We ran r²SCAN on a neutral As-on-Ga antisite (site 2 of 3) in In5Ga3As5Sb3 (Cm) (48-atom cell) and found that its calculated energy of the lowest unoccupied state relative to the highest occupied state is 0.000 eV. When Al substituting for Zn (site 1 of 7) in magnesium zinc oxide MgZn7O8 (R3m) (1 in 21) is calculated with GGA-PBEsol, the calculated energy of the lowest unoccupied state relative to the highest occupied state is 0.000 eV.